DFT results

G₀W₀@r2SCAN, with spin-orbit coupling where it matters, at 300 K gives rhombohedral tungsten disulfide a density-of-states mass of the holes by G0W0 of 0.67 mₑ.
G₀W₀@r2SCAN, with spin-orbit coupling where it matters, at 300 K predicts that Zr3GeO8 in I-42m, #121 has a density-of-states mass of the holes by G0W0 of 3.63 mₑ.